DFT results

We ran HSE06+D3(BJ)//r2SCAN+rVV10 on an isolated Ir adatom on single-layer WS2 (unreacted with the surface) (remark: the same calculation in r2SCAN+rVV10 missed its lab check) and found that its E_bind vs. free atom (> 0 if bound) is 2.74 eV.
We ran GGA-PBEsol on a single Ag adatom on clean GaN(10-10) (unreacted with the surface) (remark: the same calculation in r2SCAN+rVV10 missed its lab check) and found that its E_bind vs. free atom (> 0 if bound) is 1.55 eV.
We ran RPBE on a single Pt adatom on Ag(111) (unreacted with the surface) (remark: the same calculation in r2SCAN+rVV10 missed its lab check) and found that its E_bind vs. free atom (> 0 if bound) is 3.19 eV.
We ran r2SCAN+rVV10 on a single Ta adatom on clean TaC(100) (unreacted with the surface) (remark: this method missed its lab check) and found that its E_bind vs. free atom (> 0 if bound) is 5.23 eV.
We ran HSE06+D3(BJ)//r2SCAN+rVV10 on a single Ir adatom on Si0.5Ge0.5(100)-(2×1), with one H on each dimer atom (including any reaction with the surface) (remark: the same calculation in r2SCAN+rVV10 missed its lab check; it reacts with the surface, and a lower structure may well be missing) and found that its E_bind vs. free atom (> 0 if bound) is 5.24 eV.
When a single Ru adatom on bare rutile TiO2(110) (unreacted with the surface) is calculated with HSE06+D3(BJ)//r2SCAN+rVV10 (remark: the same calculation in r2SCAN+rVV10 missed its lab check; depends on the slab's thickness), the E_bind vs. free atom (> 0 if bound) is 2.32 eV.
When a Bi monomer on Ru(0001) (unreacted with the surface) is calculated with RPBE (remark: the same calculation in r2SCAN+rVV10 missed its lab check), the E_bind vs. free atom (> 0 if bound) is 3.60 eV.
We ran r2SCAN+rVV10 on a single Rh adatom on monolayer h-BN (unreacted with the surface) (remark: this method missed its lab check) and found that its E_bind vs. free atom (> 0 if bound) is 1.00 eV.